formula; space group; theory; calculated band gap Eg [eV]
Zn₂BiLi₃O₆; C2/m, no. 12; HSE; 3.13
Cu₃LiSi; Cmcm, no. 63; r²SCAN; 0.00
CaBaSi; P6̄2m, no. 189; HSE; 0.00
ordered RuGe₀.₂₅Si₀.₇₅; R3, no. 146; HSE; 0.69
LuScB₂O₆; R3̄, no. 148; HSE; 6.59
Ba₄NaO₄; I4/m, no. 87; HSE; 0.33
CuCdGaS3; Cm; DD-r2SCANH with spin-orbit coupling; 1.52
AgBF₆; C2/m, no. 12; HSE; 1.77
Sr8Bi8O19; P21/m; r2SCANh; 1.98
MgZnBe2Se4; Pc; HSE; 3.71
SnCa₂Te₃; P3̄m1, no. 164; HSE06+D3; 1.11
Ca8Gd15AuO32; C2/m; HSE; 3.05